First-principles data

O₂/Ge(100) adsorption system, bare p(2×2) substrate with buckled dimers, intact molecule, surface coverage 0.78 nm^-2; r2SCAN+rVV10 (remark: at best metastable, as a reacted form is lower in r2SCAN+rVV10); shortest O_ads–Ge_surf bond distance: 1.86 Å; maximum change in O–O bond length upon adsorption: 0.266 Å